Calculated properties

| compound | space group | case | method | remark | result |
|---|---|---|---|---|---|
| Li$_{2}$SiO$_{3}$ | Cmc2$_{1}$ | (1 1 0) face, 9.3 Å film | PBE0@PBE | - | calculated smallest direct gap 6.590 eV |
| Sr$_{3}$OsO$_{6}$ | P$\bar{1}$ | neutral missing oxygen atom (v$_\text{O}$) (site 2 of 3), 30-atom cell | HSE | - | density of states within about 0.4 eV of the Fermi level 0.066 states/eV per atom; spin polarisation near the Fermi level 99.86 %; net spin moment of the cell 8 μB; largest spin moment on one atom 1.649 μB |
| ordered Mg$_{0.5}$Cd$_{0.25}$Hg$_{0.25}$Te | P3m1 | (11$\bar{2}$0) face, 6.9 Å film | HSE | - | calculated smallest direct gap 2.552 eV |
| Pd3Bi | Pmma | neutral Pd vacancy (site 2 of 4), 32-atom cell, Bi-rich | HSE | doubtful: it includes the strain energy of another functional's geometry | formation energy 0.1 eV |
| Y8IrZn2 | C2/m | (100) surface, 8.4 Å film | GGA-PBEsol | - | density of states within about 0.2 eV of the Fermi level 1.241 states/eV per atom |
| ordered CdSe$_{0.2}$S$_{0.4}$Te$_{0.4}$ | Cm | - | TPSS | - | calculated band gap 0.5 eV |
| Rb$_{2}$NaScBr$_{6}$ | I4/m | neutral bromine self-interstitial (Br$_\text{i}$), 30-atom cell | DD-RSH-CAM | - | calculated gap between filled and empty levels 3.205 eV; net spin moment of the cell 1 μB; largest spin moment on one atom 0.426 μB |
| Nb4Al2CN | P-3m1 | Ti substituting for Nb (next to 3 C), 1 in 16 | DFT-LDA | - | density of states within about 0.4 eV of the Fermi level 0.365 states/eV per atom |
| ordered Cd$_{0.5}$Zn$_{0.5}$S$_{0.5}$Se$_{0.5}$ | P3m1 | neutral missing selenium atom (v$_\text{Se}$) (site 1 of 4), 48-atom cell | HSE | - | mean outward shift of the defect site's first shell of neighbours -0.338 Å; largest shift of a host atom 0.568 Å |
| In$_{5}$N$_{2}$As$_{2}$Sb | R3m | (11$\bar{2}$0) face, 6.0 Å film | HSE | - | electron affinity 4.4 eV |
| Pt$_{5}$P$_{2}$ | C2/c | (0 0 1) face, 3.7 Å film | PET-OMAD-S (machine-learned potential) | - | surface energy 1.6 J/m² |
| SrCrMn2F8 | Cmmm | (100) surface, 3.5 Å film | GGA-PBEsol | not the ground state | magnetic moment 1.1 μB per atom |
| K$_{2}$Zn$_{2}$ScInCl$_{12}$ | C2 | - | r²SCAN | doubtful: two programs disagree under PBEsol | electron effective mass 5.65 electron masses |
| Fe$_{4}$ZnGa | C2/m | (1 1 0) face, 7.0 Å film | HSE | doubtful: it includes the strain energy of another functional's geometry | surface energy 1.1 J/m² |
| Co$_{6}$Ni$_{7}$Cu | P3m1 | - | OFR2 | - | density of states within about 0.4 eV of the Fermi level 1.046 states/eV per atom; spin polarisation near the Fermi level -66.11 %; largest spin moment on one atom 1.769 μB |
| Ca$_{2}$ZrPt$_{3}$Ge$_{4}$ | P$\bar{4}$m2 | neutral missing platinum atom (v$_\text{Pt}$) (8-fold site), 30-atom cell, from the pure elements | optB88-vdW | doubtful: it includes the strain energy of another functional's geometry | formation energy 2.5 eV |